Calculated properties

Sr2TlSbO6 (R-3, no. 148), Al substitutional on Tl, 1 in 4
functional: HSE06
calculated width of the largest electronic gap close to E_F: 2.724 eV
calculated HOMO-LUMO gap: 2.724 eV

AgCd2AlS4 (I-42m, no. 121), Sn substitutional on Al, 1 in 4
functional: r²SCAN+D3(BJ)-ATM
ΔE_sub: 3.10 eV

HfTe4 (P4/mcc), (110) surface, 9.2 Å film
functional: r²SCAN
ionisation energy: 5.01 eV

MgScNi (P-62m), (10-10) surface, 18.2 Å film
functional: HSE06
near-Fermi-level density of states (DOS, window half-width ≈ 0.2 eV): 0.620 states/eV per atom

PbSbO2I(110) (P2_1/m, no. 11), 11.0 Å film
functional: HSE06
ionisation energy: 6.43 eV

WNi4 (C2/m)
functional: r²SCAN
cell length a: 8.034 Å
length of lattice vector b: 3.513 Å
c-axis length: 5.680 Å

GeP (P-3m1), sheet, 1 layer
functional: rev-vdW-DF2
cleavage energy E_cl: 0.36 J/m2

Mg2Hg4Se3Te3 (P1, no. 1), Al substitutional on Hg (site 3 of 4), 1 in 12
functional: HSE06
calculated width of the largest electronic gap close to E_F: 0.512 eV
calculated HOMO-LUMO gap: 0.000 eV

BaSrAu2Sn (C2, no. 5)
functional: PET-MAD-S 1.6 (machine-learned potential)
mixing energy relative to Ba2Au2Sn and Sr2Au2Sn in the Immm structure: 12.90 meV per atom

Ag2Mn2TiSe6 (P-31m, no. 162)
functional: r²SCAN
net magnetic moment μ: 0.73 Bohr magnetons per atom

AgBiSF2 (Cmcm, no. 63)
functional: r²SCAN
cell length a: 3.838 Å
c-axis length: 7.264 Å

CsMgTlCl6 (P312, no. 149), S substitutional on Cl, 1 in 18
functional: PBEsol
ΔE_sub: 2.68 eV

monoclinic Lu2O3 (C2/m), (100) surface, 4.5 Å film
functional: r²SCAN
conduction band minimum below the vacuum level: 2.06 eV
measured: Lu2O3 (Ia-3): electron affinity = 2 eV

Ta10Nb, (001)-oriented film, about 7 Å thick ({510} on the underlying cubic axes), with W for the outermost Ta
functional: PBEsol
near-Fermi-level density of states (DOS, window half-width ≈ 0.2 eV): 0.990 states/eV per atom

Co2PdNi4 (R-3m, no. 166)
functional: PBEsol
wavenumber of the lowest-lying optical phonon at the Brillouin zone centre (negative if imaginary): 65.25 cm⁻¹

Ga5PSb4 (Imm2)
functional: LDA
remark: doubtful: it includes the strain energy of another functional's geometry
E_f: -0.16 eV per atom

AuSn2Sb (R-3m, no. 166), neutral H interstitial defect, 28-atom cell, from the pure elements
functional: HSE06
remark: doubtful: it includes the strain energy of another functional's geometry
E_f: 0.85 eV

Ti4Nb3VN8 (Cm, no. 8)
functional: r²SCAN
cell length a: 10.03 Å
length of lattice vector b: 3.015 Å
c-axis length: 10.63 Å

PtPd4Cu3 (Pmma), neutral Pd-on-Pt antisite, 32-atom cell
functional: r²SCAN
average outward breathing displacement of the defect's nearest neighbours: 0.002 Å
maximum change in position of a host atom: 0.010 Å

Y6AuSe5 (C2/m), (010) surface, 6.1 Å film
functional: PBEsol
near-Fermi-level density of states (DOS, window half-width ≈ 0.2 eV): 0.685 states/eV per atom

L12 ZrPt3 (Pm-3m)
functional: HSE12
near-Fermi-level density of states (DOS, window half-width ≈ 0.2 eV): 0.067 states/eV per atom

chromium tetraboride (CrB4) (Pnnm, no. 58), (001) surface, 5.7 Å film
functional: r²SCAN
calculated E_g: 0.00 eV

Co2Ni3Si10 (I4/mmm, no. 139), Sb substitutional on Si (site 3 of 3), 5% Sb
functional: PBEsol
near-Fermi-level density of states (DOS, window half-width ≈ 0.4 eV): 0.208 states/eV per atom

MoPd12Sn3 (P4/mmm)
functional: r²SCAN
near-Fermi-level density of states (DOS, window half-width ≈ 0.4 eV): 0.418 states/eV per atom
spin polarisation of the electronic states near the Fermi level: 28.50 %
largest single-site spin moment (m_max): 1.141 μB

HfMoSi4 (P4/mmm, no. 123)
functional: HSE06
calculated E_g: 0.00 eV

La6MoO12 (R-3, no. 148), P substitutional on O (next to 4 La), 1 in 24
functional: PBEsol
calculated HOMO-LUMO gap: 0.438 eV

CaIrO3-type sodium nickel fluoride, neutral missing F atom (site 1 of 2), 30-atom cell, from the pure elements
functional: r²SCAN
remark: not the ground state
E_f: 5.32 eV

In5NP3As (R3m, no. 160)
functional: PBEsol
average volume per atom: 23.8 Å3/atom

Ga5Al3As6Sb2 (Pm), neutral Ga-on-Sb antisite (next to 1 Al and 3 Ga), 32-atom cell, from the pure elements
functional: optB88-vdW
remark: doubtful: it includes the strain energy of another functional's geometry
E_f: 0.93 eV

TaMoReSe6 (Cm, no. 8), 2D sheet, 3 layers
functional: HSE12
calculated smallest valence-to-conduction band gap at the same k-point: 1.623 eV

Sr2SbBr (R-3m), (11-20) surface, 11.9 Å film
functional: PET-MAD-S 1.6 (machine-learned potential)
surface formation energy: 0.63 J/m2

Zr2AgIn (P4/mmm)
functional: PET-MAD-S 1.6 (machine-learned potential)
C44: 64.87 GPa
Hill-averaged Poisson ratio: 0.336
polycrystalline longitudinal sound velocity: 4.166 km s⁻¹
transverse sound velocity v_t of the polycrystalline aggregate: 2.069 km s⁻¹
θ_D^el: 251.4 K